Calculated properties

According to r2SCAN+rVV10, the etch step (*Ge)(*Si)SiCl2 + Cl(g) → (*Ge)SiCl3 + *Si• (Cl• breaking the Si-Si back bond; once the site has reacted with 1 Cl2; Ge in place of one of the site's Si neighbours) on (2×1)-reconstructed Si(100) surface with each dimer atom capped by a single Cl (1.18 nm² cell) (remark: includes the strain of a crowded layer; its k-points omit Γ, so the gap may be too wide) has a calculated gap between the highest occupied and lowest unoccupied levels of the thin slab before reaction, including surface states of 1.49 eV.

At the DFT (LDA) level, (In, Mo) co-doped anatase TiO2 (2 In_Ti + 1 Mo_Ti in 16 f.u.) (lowest arrangement found, stress-free, space group P-4m2, the ideal anatase cell's axes a ≤ b) (remark: the same calculation in r2SCAN+rVV10 missed its lab check; functionals disagree on whether it's polar) shows a wavenumber of the soft transverse optical phonon polarised along a of 21 cm^-1, a soft-mode frequency (E ∥ b) of 21 cm^-1, a frequency of the soft mode polarized along c of 322 cm^-1, a Δε_soft/ε_ion along a of 0.85, a proportion of the ionic dielectric response along b arising from the soft phonon of 0.85 and a relative weight of the soft mode in the phonon part of the permittivity (E ∥ c) of 0.29.